{"compound": "AgMgO4P", "space_group": "I-4", "method": "r2SCAN", "r.m.s. amplitude of thermal vibration of Ag along the c-axis at T = 298 K [Å]": 0.153, "square root of the mean-square displacement (MSD) of Ag along an axis normal to c at 298 K [Å]": 0.122, "r.m.s. amplitude of thermal vibration of Mg along the c-axis at T = 298 K [Å]": 0.105, "square root of the mean-square displacement (MSD) of Mg along an axis normal to c at 298 K [Å]": 0.094, "r.m.s. amplitude of thermal vibration of P along the c-axis at T = 298 K [Å]": 0.094, "square root of the mean-square displacement (MSD) of P along an axis normal to c at 298 K [Å]": 0.089}
{"compound": "Ag2Te2S", "space_group": "C2/m", "method": "r²SCAN+rVV10", "first (lowest) plasmon energy [eV]": 15.16, "visible light transmission (VLT) through a 10 nm film [%]": 65, "width of the energy range where the principal components of Re ε differ in sign [eV]": 0.00}
{"compound": "AcO6TmW", "space_group": "P312", "system": "Mn_W", "method": "r²SCAN with HSE06 band edges", "remark": "4f levels left out", "(2-/3-) level's depth below the conduction band minimum [eV]": 0.39}
{"compound": "CuPd(110)–LiGaO2(100) interface", "method": "r²SCAN+rVV10", "remark": "this method failed a lab check: a work of adhesion's change between two substrates", "W_sep [J m-2]": 1.02, "work of adhesion (limited to the metal's work of cohesion) [J m-2]": 1.02, "wetting angle [degrees]": 118}
{"compound": "B4Os4Pr", "space_group": "P4_2/n", "system": "189Os Mössbauer parameters", "method": "r2SCAN", "isomer shift δ at the Os site referred to the iridium-189 source [mm/s]": -0.15, "Os quadrupole interaction eQV_zz [mm/s]": 12.51, "EFG Vzz (Os) [×10²¹ V/m²]": 17.6, "quadrupole asymmetry parameter for osmium": 0.71}
{"compound": "ordered Rb2AuAs0.5P0.5", "space_group": "Amm2", "system": "197Au Mössbauer parameters", "method": "r²SCAN+rVV10", "electric quadrupole splitting at the gold nucleus [mm/s]": -5.87, "EFG Vzz (Au) [×10²¹ V/m²]": -55.3, "quadrupole asymmetry parameter for gold": 0.04}
{"compound": "CdGeO5Pt", "space_group": "C2/c", "system": "O_i", "method": "r²SCAN with HSE06 band edges", "remark": "further charges may be stable", "(0/2-) level relative to the valence band maximum [eV]": 0.40}
{"compound": "AuLa2Mg4Pd", "space_group": "Amm2", "system": "197Au Mössbauer parameters", "method": "r2SCAN", "electric quadrupole splitting at the gold nucleus [mm/s]": 3.17, "EFG Vzz (Au) [×10²¹ V/m²]": 29.5, "quadrupole asymmetry parameter for gold": 0.29}
{"compound": "GeMn3Ti2", "space_group": "R-3m", "method": "r²SCAN with spin–orbit coupling", "MCA constant [MJ/m³]": 0.070, "magnetic anisotropy ΔE [meV per magnetic atom]": 0.012}
{"compound": "AgPdPt4", "space_group": "P4/mmm", "method": "r²SCAN with spin–orbit coupling", "MCA constant [MJ/m³]": -0.22, "magnetic anisotropy ΔE [meV per magnetic atom]": -0.043, "magnetization due to electron spin [T]": 0.08}
{"compound": "As2BaPd", "space_group": "Cmcm", "system": "conduction-band electrons", "method": "r²SCAN with spin–orbit coupling", "remark": "The undoped crystal's own electrons and holes change the coefficient by 10 μV/K or more up to 10²¹ per cm³ at 300 K, up to 10²¹ at 600 K and up to 10²¹ at 900 K, and the second set's often at heavier doping and lower temperature too. Those values, of which some even have their sign reversed, hang on the overlap, and on giving electrons and holes the same relaxation time. r2SCAN can close a real gap", "Seebeck coefficient α for a doping density of 1e+18/cm³ at 300 K [μV/K]": 4, "Seebeck coefficient α for a doping density of 1e+19/cm³ at 300 K [μV/K]": 4, "Seebeck coefficient α for a doping density of 1e+20/cm³ at 300 K [μV/K]": 4}
{"compound": "IrRh2Sr2", "space_group": "Immm", "system": "193Ir Mössbauer parameters", "method": "r2SCAN", "electric quadrupole splitting at the iridium nucleus [mm/s]": 2.86, "EFG Vzz (Ir) [×10²¹ V/m²]": 17.9, "quadrupole asymmetry parameter for iridium": 0.49}
{"compound": "Ti3AuAl2", "space_group": "Cmmm", "method": "r2SCAN", "Weiss temperature [K]": 296}
{"compound": "junction between Al0.75Ga0.25As0.25Sb0.75 and Al0.25Ga0.75As0.375Sb0.625 on a (110) InP substrate", "method": "HSE06 with spin–orbit coupling", "conduction band offset Ec(second layer) − Ec(first layer) [eV]": 0.041, "theoretical bandgap of the second layer [eV]": 1.047}
{"compound": "FeNi14W", "space_group": "P4/mmm", "method": "r²SCAN with spin–orbit coupling", "MCA constant [MJ/m³]": -0.27, "magnetic anisotropy ΔE [meV per magnetic atom]": -0.022}
{"compound": "Ni2Pt7", "space_group": "P-31m", "method": "r²SCAN with spin–orbit coupling", "nickel orbital moment m_orb for S ∥ c [Bohr magnetons]": 0.029, "μ_orb of Ni (spins ∥ [1 −1 0]) [Bohr magnetons]": 0.011}
{"compound": "Li", "space_group": "Im-3m", "experiment": "longitudinal speed of sound 5.868 km/s (cubic, 0 K), transverse speed of sound 2820 m/s (at 12 MHz), Debye temperature 352 K (0 K, calorimetric)", "method": "SCAN", "longitudinal sound speed cl [km/s]": 5.83, "transverse sound velocity [km/s]": 2.73, "Debye characteristic temperature [K]": 280}
{"compound": "BaHg2K2Se4", "space_group": "C2/m", "method": "r²SCAN+rVV10", "EFG Vzz (Hg) [×10²¹ V/m²]": 22.4, "quadrupole asymmetry parameter for mercury": 0.83, "magnitude of the Hg quadrupole coupling constant [MHz]": 209, "Hg NQR frequency ν_NQR (highest line) [MHz]": 116}
{"compound": "AuBr4Pd", "space_group": "P-1", "method": "r²SCAN+rVV10", "EFG Vzz (Au) [×10²¹ V/m²]": 17.4, "quadrupole asymmetry parameter for gold": 0.29, "magnitude of the Au quadrupole coupling constant [MHz]": 230, "Au NQR frequency ν_NQR (highest line) [MHz]": 117}
{"compound": "CaNi2O10P2", "space_group": "Fddd", "method": "r²SCAN+U", "ωp [eV]": 1.14, "rms Fermi velocity ⟨v_F²⟩^(1/2) [×10⁵ m/s]": 1.47, "resistivity–mean free path product (ρλ) [×10⁻¹⁶ Ω m²]": 58.3, "lowest free-carrier plasma energy [eV]": 1.12, "Drude plasma energy (maximum over directions) [eV]": 1.16, "figure of merit ρλ along the optimal transport axis [×10⁻¹⁶ Ω m²]": 53.3}
{"compound": "LiZn(CO3)(OH)", "space_group": "Pmn21", "system": "neutral C vacancy, C-rich", "method": "r2SCAN", "unrelaxed defect formation energy [eV]": 10.09, "ΔM_tot [Bohr magnetons]": 0.0}
{"compound": "CuNbO3", "space_group": "P21/c", "system": "Cl on O's site, site 4e at 0.25 0.62 0.01, in the growth that favours it most", "method": "r²SCAN with HSE06 band edges", "remark": "further charges may be stable", "formation energy E_f of the defect with charge +1 for a Fermi level at the top of the valence band [eV]": 0.74, "formation energy E_f of the defect with charge 0 for a Fermi level at the top of the valence band [eV]": 2.55}
{"compound": "BCs3P2", "space_group": "C2/c", "system": "at 300 K", "method": "r²SCAN+rVV10", "heat-capacity-weighted mean anharmonic linewidth relative to frequency (%)": 5.0}
{"compound": "Ag2PtO4", "space_group": "C2/m", "method": "HSE06", "theoretical Eg [eV]": 0.22}
{"compound": "GaSb with an a-AlO1.29N0.14 overlayer", "method": "r2SCAN", "remark": "a learned potential made the glass; this method failed its lab check", "density ρ of the insulating film [g/cm3]": 3.122, "high-frequency dielectric constant of the insulator": 2.936}
{"compound": "Fe3Al2Si4(010) deposited on ThRh3(110)", "method": "r²SCAN+rVV10", "remark": "the work of separation and contact potential missed their lab checks", "contact potential across the interface [eV]": 0.22}
{"compound": "IrGa2", "space_group": "Cmcm", "system": "electrons", "method": "HSE06 with spin–orbit coupling", "Seebeck coefficient α for a doping density of 1e+20/cm³ at 300 K [μV/K]": 1, "Seebeck coefficient α for a doping density of 1e+21/cm³ at 300 K [μV/K]": 4}
{"compound": "MgTe2O5", "space_group": "Pbcn", "system": "interstitial Mg", "method": "r²SCAN with HSE06 band edges", "remark": "further charges may be stable", "(2+/1+) level relative to the valence band maximum [eV]": 1.93, "(2+/1+) level's depth below the conduction band minimum [eV]": 1.43, "(1+/0) level relative to the valence band maximum [eV]": 1.96, "(1+/0) level's depth below the conduction band minimum [eV]": 1.41}
{"compound": "MnNi5", "space_group": "Cm", "method": "r²SCAN with spin–orbit coupling", "MCA constant [MJ/m³]": 0.047, "magnetic anisotropy ΔE [meV per magnetic atom]": 0.0032}
{"compound": "Ga4IrSr", "space_group": "Cmcm", "system": "193Ir Mössbauer parameters", "method": "r2SCAN", "electric quadrupole splitting at the iridium nucleus [mm/s]": 1.40, "EFG Vzz (Ir) [×10²¹ V/m²]": 8.75, "quadrupole asymmetry parameter for iridium": 0.46}
{"compound": "Rb2Li2SiO4", "space_group": "P-1", "system": "Rb on Li's site, site 2i at 0.2 0.59 0.42, in the growth that favours it most", "method": "r²SCAN with HSE06 band edges", "formation energy E_f of the defect with charge +1 for a Fermi level at the top of the valence band [eV]": 0.67, "formation energy E_f of the defect with charge 0 for a Fermi level at the top of the valence band [eV]": 1.92}
{"compound": "Ba2CaO6W", "space_group": "I4/m", "system": "La_Ba, in the growth that favours it most", "method": "r²SCAN with HSE06 band edges", "remark": "further charges may be stable", "midgap formation energy [eV]": -0.86}